DFT results

When a shorted capacitor of wurtzite AlN (0001) between Ti-ended TiN(111) electrodes (8 cation planes thick, rock-salt TiN strained to fit the film, abrupt single-domain model, with 1 N added for each outermost cation at its top interface, polarized toward the top interface) is calculated with TASK on r²SCAN+rVV10 geometries (remark: not checked against measurements; sensitive to spin in the reference capacitor), the n-type Schottky barrier shift at the top interface with respect to the stoichiometric case is 0.59 eV.

When a shorted capacitor of polar (Pca21) ZrO2 (111) between Ru(0001) electrodes (6 cation planes thick, hcp Ru strained to fit the film, abrupt single-domain model, polarization counted from cubic fluorite, with 1 O removed for each outermost cation at its top interface, polarized away from the top interface) is calculated with LDA on r²SCAN+rVV10 geometries (remark: not checked against measurements), the n-type Schottky barrier shift at the top interface with respect to the stoichiometric case is -0.20 eV.

When a wurtzite-phase AlN(0001) layer between two platinum (111) contacts held at the same potential (8 cation planes thick, fcc Pt strained to fit the film, abrupt single-domain model, with 1/3 N removed for each outermost cation at its top interface, polarized away from the top interface) is calculated with r²SCAN+rVV10 (remark: not checked against measurements; an electrode reconstructed; an electrode reconstructed in the reference capacitor), the n-type Schottky barrier shift at the top interface with respect to the stoichiometric case is -0.58 eV.

When the Ir(111)/Pca2_1-Hf<sub>0.5</sub>Zr<sub>0.5</sub>O<sub>2</sub>(111)/Ir(111) junction in short circuit (6 cation planes thick, ordered alloy, fcc Ir strained to fit the film, abrupt single-domain model, polarization counted from cubic fluorite, with 1 O removed for each outermost cation at its top interface, polarized toward the top interface) is calculated with LDA on r²SCAN+rVV10 geometries (remark: not checked against measurements), the n-type Schottky barrier shift at the top interface with respect to the stoichiometric case is -0.81 eV.

We ran RPBE on r²SCAN+rVV10 geometries on an orthorhombic (Pca2_1) Hf<sub>0.5</sub>Zr<sub>0.5</sub>O<sub>2</sub>(001) ferroelectric capacitor with Mo(110) electrodes at zero bias (8 cation planes thick, ordered alloy, bcc Mo strained to fit the film, single domain, polarization counted from cubic fluorite, with Si in place of all the outermost cations at its top interface, polarized away from the top interface) (remark: not checked against measurements) and found that its n-type Schottky barrier shift at the top interface with respect to the stoichiometric case is 0.10 eV.

We ran RPBE on r²SCAN+rVV10 geometries on an orthorhombic (Pca2_1) Hf<sub>0.5</sub>Zr<sub>0.5</sub>O<sub>2</sub>(001) ferroelectric capacitor with W(110) electrodes at zero bias (8 cation planes thick, ordered alloy, bcc W strained to fit the film, abrupt single-domain model, polarization counted from cubic fluorite, with Nb in place of all the outermost cations and 1/2 O added for each outermost cation at its top interface, polarized toward the top interface) (remark: not checked against measurements) and found that its n-type Schottky barrier shift at the top interface with respect to the stoichiometric case is -0.37 eV.